{"formula": "one Ni-for-Si substitution 1.5 Å deep in CoSi2(111) with Si termination", "xc": "rev-vdW-DF2", "height of Ni relative to the top atomic plane of the clean surface [Å]": -1.38, "off-centre displacement of the nickel atom [Å]": 0.08, "shortest Ni–Co distance [Å]": 2.31, "shortest Ni–Si distance [Å]": 2.54, "net charge on nickel (Bader partitioning) [e]": -0.05, "max. host atom displacement [Å]": 0.10}
{"formula": "Ni substituting for one Rh atom 0.7 Å beneath the stepped Rh(211) surface", "xc": "rev-vdW-DF2", "height of Ni relative to the top atomic plane of the clean surface [Å]": -0.78, "off-centre displacement of the nickel atom [Å]": 0.06, "shortest Ni–Rh distance [Å]": 2.59, "net charge on nickel (Bader partitioning) [e]": 0.15, "max. host atom displacement [Å]": 0.08}
{"formula": "Ni in place of one Ta atom 3.3 Å below the Si-terminated TaSi2(10-12) surface", "xc": "rev-vdW-DF2", "height of Ni relative to the top atomic plane of the clean surface [Å]": -3.58, "off-centre displacement of the nickel atom [Å]": 0.32, "shortest Ni–Si distance [Å]": 2.42, "net charge on nickel (Bader partitioning) [e]": -0.24, "max. host atom displacement [Å]": 0.44}
{"formula": "Ni_Si defect in the topmost plane of the Si-terminated (011) surface of IrSi", "case": "axes chosen so that b < a < c", "xc": "rev-vdW-DF2", "height of Ni relative to the top atomic plane of the clean surface [Å]": 0.16, "off-centre displacement of the nickel atom [Å]": 0.22, "shortest Ni–Si distance [Å]": 2.43, "shortest Ni–Ir distance [Å]": 2.48, "net charge on nickel (Bader partitioning) [e]": 0.13, "max. host atom displacement [Å]": 0.17}
{"formula": "(100) face of palladium with one nickel atom incorporated substitutionally in its first atomic layer", "xc": "rev-vdW-DF2", "remark": "magnetic, but relaxed without spin", "height of Ni relative to the top atomic plane of the clean surface [Å]": -0.25, "off-centre displacement of the nickel atom [Å]": 0.25, "shortest Ni–Pd distance [Å]": 2.58, "net charge on nickel (Bader partitioning) [e]": 0.22, "max. host atom displacement [Å]": 0.08}